Ba4Pt4ZnCd3 (space group Imm2)
functional: PET-MAD-S 1.6 (machine-learned potential)
shear modulus (Hill average): 16.10 GPa
Young's modulus (Hill average): 43.80 GPa
highest zone-centre vibration of the computed cell: 168.0 cm⁻¹
energy of mixing from BaPtZn and BaPtCd in the P63/mmc structure: 3.952 meV/atom
Poisson's ratio (Hill average): 0.360
longitudinal speed of sound in a polycrystal: 2.926 km/s

Cs2AuP (space group Cmcm)
functional: r²SCAN
hole mass (harmonic mean over directions): 0.832 m_e
highest zone-centre vibration of the computed cell: 291.5 cm⁻¹

rhombohedral Hf3TaN3 (space group R3m)
functional: SevenNet-0 (machine-learned potential)
lowest optical phonon at the zone centre (negative if imaginary): 52.82 cm⁻¹

tetragonal BaMg2P2 (space group I4/mmm)
functional: HSE
calculated smallest direct gap: 1.973 eV

MoW3 (space group Immm), -2% biaxial strain in the (010) plane
functional: r²SCAN
remark: without LO-TO splitting
highest zone-center phonon frequency: 271 cm-1

orthorhombic LiSiNO (space group Pmmn)
functional: MACE-MPA-0+D3(BJ) (machine-learned potential)
lowest optical phonon at the zone centre (negative if imaginary): 245.5 cm⁻¹

Cs2KCuF6 (space group Fm-3m), -0.8% biaxial strain in the (111) plane
functional: HSE
remark: without LO-TO splitting
highest zone-center phonon frequency: 496 cm-1

tetragonal Zr2CN (space group P4mm)
functional: r²SCAN
lattice constant a: 3.287 Å
lattice constant c: 13.95 Å
density: 6.887 g/cm³
mean distance to the nearest neighbour: 2.302 Å

orthorhombic WAg2Ni (space group Pmmm)
functional: PBEsol+DMFT
largest lasting moment of a d shell in the paramagnet: 0.188 μB
largest instantaneous moment of a d shell: 1.030 μB
mass enhancement of the quasiparticles: 1.327

tetragonal CoPdPt2Ni4Ge2Si2 (space group I4mm)
functional: mBEEF
density of states within about 0.4 eV of the Fermi level: 0.364 states/eV per atom
energy of mixing from PdPtNi2GeSi and CoPtNi2GeSi in the P4mm structure: -3.429 meV/atom

orthorhombic TiAg (space group Pmma)
functional: r²SCAN
lattice constant a: 4.657 Å
lattice constant b: 2.911 Å
lattice constant c: 5.059 Å
density: 7.543 g/cm³
mean distance to the nearest neighbour: 2.865 Å

tetragonal Ga4P3Sb (space group I-42m)
functional: HSE
calculated smallest direct gap: 1.627 eV

orthorhombic Mo2Ru2CN (space group Imm2)
functional: r²SCAN
density: 9.798 g/cm³
mean distance to the nearest neighbour: 2.051 Å
lattice constant a: 4.003 Å
lattice constant b: 4.163 Å
lattice constant c: 8.544 Å
mean distance from the Mo site to its 3 nearest neighbours: 2.097 Å

cubic Ca6InGaO2 (space group Fm-3m), at a pressure of 1 GPa
functional: GGA-PBEsol
volume: 21.4 Å³/atom

rhombohedral MgGa2GeO6 (space group R3)
functional: r2SCAN+D3(BJ)
static dielectric constant: 12.0

hexagonal Ca3SeC3 (space group P-6m2)
functional: SevenNet-l3i5 (machine-learned potential)
formation energy: -0.68 eV/atom